| Compound | Symmetry | Case | Method | Remark | Result |
|---|---|---|---|---|---|
| zirconium carbide (ZrC) | Fm-3m | vacancy-mediated Os diffusion, substitutional on the Zr site, paired with a Zr vacancy, chemical potentials limited by the elemental phases or spontaneous vacancy formation, competing compounds neglected | DFT-r2SCAN | this method missed its lab check; a lower path may be missing; diffusion in real samples may be far faster | activation energy for diffusion including vacancy formation in the zirconium-rich limit 10.57 eV; activation energy for diffusion including vacancy formation in the carbon-rich limit 9.42 eV |
| Ta2N | P-31m | Ga migration by the vacancy mechanism, on Ta's site, paired with a vacancy of Ta, rich limits set by the pure elements or spontaneous vacancies, ignoring other compounds | DFT-r2SCAN | this method missed its lab check; diffusion in real samples may be far faster | activation energy for diffusion including vacancy formation in the tantalum-rich limit 5.74 eV; activation energy for diffusion including vacancy formation in the nitrogen-rich limit 4.20 eV |
| zirconium diboride (ZrB2) | P6/mmm | vacancy-mediated K diffusion, substitutional on the Zr site, paired with a Zr vacancy, chemical potentials limited by the elemental phases or spontaneous vacancy formation, competing compounds neglected | optB86b-vdW on r2SCAN geometries | the same calculation in r2SCAN missed its lab check; may not be converged with the cell's size; diffusion in real samples may be far faster | activation energy for diffusion including vacancy formation in the zirconium-rich limit 10.66 eV; activation energy for diffusion including vacancy formation in the boron-rich limit 7.50 eV |
| ruthenium aluminide (RuAl) | Pm-3m | vacancy-mediated Zr diffusion, substitutional on the Al site, paired with an Al vacancy, chemical potentials limited by the elemental phases or spontaneous vacancy formation, competing compounds neglected | optB86b-vdW on r2SCAN geometries | the same calculation in r2SCAN missed its lab check; a structure wasn't relaxed in its final electronic state; an upper bound; the vacancy wasn't relaxed in its final electronic state; diffusion in real samples may be far faster | activation energy for diffusion including vacancy formation in the ruthenium-rich limit 5.40 eV; activation energy for diffusion including vacancy formation in the aluminum-rich limit 6.66 eV |
| ScAl | Pm-3m | Ag migration by the vacancy mechanism, on Al's site, paired with a vacancy of Al, rich limits set by the pure elements or spontaneous vacancies, ignoring other compounds | DFT-r2SCAN | this method missed its lab check; the whole cell distorts, so it may depend on the cell's size; an upper bound; diffusion in real samples may be far faster | activation energy for diffusion including vacancy formation in the scandium-rich limit 3.18 eV; activation energy for diffusion including vacancy formation in the aluminum-rich limit 4.17 eV |
| titanium diboride (TiB2) | P6/mmm | vacancy-mediated vanadium diffusion, substitutional on the Ti site, paired with a Ti vacancy, chemical potentials limited by the elemental phases or spontaneous vacancy formation, competing compounds neglected | DFT-r2SCAN | this method missed its lab check; may not be converged with the cell's size; diffusion in real samples may be far faster | activation energy for diffusion including vacancy formation in the titanium-rich limit 10.93 eV; activation energy for diffusion including vacancy formation in the boron-rich limit 7.57 eV |
| PtAl2 | Fm-3m | Sb migration by the vacancy mechanism, on Al's site, paired with a vacancy of Al, rich limits set by the pure elements or spontaneous vacancies, ignoring other compounds | DFT-r2SCAN | this method missed its lab check; diffusion in real samples may be far faster | activation energy for diffusion including vacancy formation in the platinum-rich limit 2.08 eV; activation energy for diffusion including vacancy formation in the aluminum-rich limit 3.53 eV |
| nickel disilicide (NiSi2) | Fm-3m | Ni vacancy (V(Ni)) diffusion, self-diffusion, rich conditions limited only by precipitation of the pure elements or spontaneous vacancies, not by secondary compounds | DFT-r2SCAN | this method missed its lab check; diffusion in real samples may be far faster | activation energy for diffusion including vacancy formation in the nickel-rich limit 5.25 eV; activation energy for diffusion including vacancy formation in the silicon-rich limit 4.91 eV |
| Ag | Fm-3m | Cu migration by the vacancy mechanism, on Ag's site, paired with a vacancy of Ag | RPBE on r2SCAN geometries | the same calculation in r2SCAN missed its lab check on differences between solutes | Q with thermal equilibrium vacancies 1.18 eV; diffusion activation energy at constant vacancy concentration 0.55 eV |
| RhSi | Pnma | V migration by the vacancy mechanism, on Rh's site, paired with a vacancy of Rh, axes b < a < c, rich limits set by the pure elements or spontaneous vacancies, ignoring other compounds | DFT-r2SCAN | this method missed its lab check; an upper bound; diffusion in real samples may be far faster | activation energy for diffusion including vacancy formation in the rhodium-rich limit 5.72 eV; activation energy for diffusion including vacancy formation in the silicon-rich limit 4.03 eV |
| titanium silicon carbide (Ti3SiC2) | P63/mmc | vacancy-mediated Na diffusion, occupying the Si lattice site, associated with a missing Si atom | DFT-r2SCAN | this method missed its lab check; diffusion in real samples may be far faster | diffusion activation energy at the equilibrium vacancy concentration, bulk Si reference 2.96 eV |
| VN | P-6m2 | Hf migration by the vacancy mechanism, on V's site, paired with a vacancy of V, rich limits set by the pure elements or spontaneous vacancies, ignoring other compounds | RPBE on r2SCAN geometries | the same calculation in r2SCAN missed its lab check; a structure wasn't relaxed in its final electronic state; diffusion in real samples may be far faster | activation energy for diffusion including vacancy formation in the vanadium-rich limit 5.89 eV; activation energy for diffusion including vacancy formation in the nitrogen-rich limit 3.94 eV |